* MoCuFeAl (P4mm): SevenNet-0 (machine-learned potential) (remark: doubtful: it relaxed to a cell whose proportions differ from the given one's by over 8%) volume 12.6 Å³ per atom
* Lu4SnC2Sb (P-6m2): HSE06 volume 20.6 Å³ per atom
* CsKAsF6 (P3m1): HSE06 volume 19.5 Å³ per atom
* TaSnZrSe4Te2 (No. 8): HISS volume 29.4 Å³ per atom
* Zn2Hg2CdSe5 (No. 160): PBEsol volume 26.0 Å³ per atom
* GaInBP3 (No. 44): PBEsol volume 18.4 Å³ per atom
* Mo3Nb2Ta (No. 38): HSE12s volume 16.5 Å³ per atom
* In2Ga2S2TeSe (Pm): PET-MAD-S 1.6 (machine-learned potential) (remark: doubtful: it relaxed to a cell whose proportions differ from the given one's by over 8%) volume 26.9 Å³ per atom